Calculations on SnMo2O8 (P2/c) with HSE06 hybrid DFT yield a net magnetic moment μ of 0.00 μB/atom. Calculations on NiAs-type scandium monotelluride with GGA-PBEsol yield a bulk modulus K of 71 GPa. With r2SCAN meta-GGA, we obtain for the (310) facet of tetragonal BaBi<sub>2</sub>Pd<sub>4</sub> (I4/mcm, tetragonal) a surface energy σ of 0.72 J/m^2. Calculations on rhombohedral Ba<sub>3</sub>O<sub>9</sub>Ru<sub>2</sub> (R-3m, rhombohedral) (wavelength: 633, thickness: 10) with r2SCAN meta-GGA yield a ⟨ε<sub>2</sub>^inter⟩ (λ = 800–2500 nm) of 5.0. Calculations on Cu2In2SeS3 (C2) with HSE06 hybrid DFT yield a Δn at 248 nm (HSE06 bands) of 0.168 and a n(248 nm, HSE06) of 2.87. With Boltzmann equation in r2SCAN, with Sc's mass set to 88.9, we obtain for zircon-type scandium vanadate (temperature: 300, mass of: Sc, mass: 88.9) a relative coherence contribution to the lattice thermal conductivity at 300 K (BTE, r2SCAN, one element's mass changed) of 18.39 %, a four-phonon scattering fraction for heat-carrying modes at 300 K from the Boltzmann transport equation with r2SCAN and an altered atomic mass for one element of 14.0 %, a mean free path Λ<sub>50</sub> at which the normalized cumulative κ<sub>lat</sub> reaches 0.5 (r²SCAN BTE, one element's mass modified, T = 300 K) of 3.0 nm, a lattice thermal conductivity along the a axis at 300 K from the Boltzmann transport equation in r2SCAN with the atomic mass of one element changed of 3.28 W m-1 K-1, a κ<sub>l</sub>,b (300 K, BTE, r2SCAN, mass substitution on one element) of 3.28 W m-1 K-1 and a phonon thermal conductivity in the c direction at 300 K from the BTE with r2SCAN force constants and one element assigned a different mass of 3.22 W m-1 K-1. Calculations on rhombohedral GeSn<sub>3</sub>Te<sub>4</sub> (R3m, rhombohedral) with r2SCAN+rVV10 yield a bulk modulus K of 37 GPa. With a photodiode's simulation (drift-diffusion from r2SCAN and HSE06, with an input set by hand), we obtain for monoclinic samarium disilicate (P2<sub>1</sub>/c, monoclinic) (wavelength: 193, thickness: 2000, diameter: 50, bias: 3, gap: HSE06, bands: semilocal, electron mobility: 19) (remark: with an input set by hand) a photodiode quantum efficiency (QE) at 193 nm of 0.00 % and a bandwidth-efficiency product of 0.00 GHz. With phonons at Γ and the response to a field (r2SCAN), we obtain for Zn2Si2SbAs3 (C2) a static dielectric constant used in AMSET of 13.6 and an effective PO phonon energy ħω_PO of 32 meV. With r2SCAN meta-GGA, we obtain for the (112) facet of orthorhombic Er<sub>2</sub>LaSi<sub>4</sub> (Immm, orthorhombic) an electron work function of 3.74 eV. Calculations on orthorhombic CsCuLa<sub>2</sub>Se<sub>4</sub> (Cmcm, orthorhombic) with HSE06 hybrid DFT yield an enthalpy of formation of -1.80 eV atom⁻¹. With HSE06 hybrid DFT, we obtain for orthorhombic La<sub>4</sub>O<sub>4</sub>S<sub>3</sub> (Amm2, orthorhombic) a computed E<sub>gap</sub> of 3.39 eV.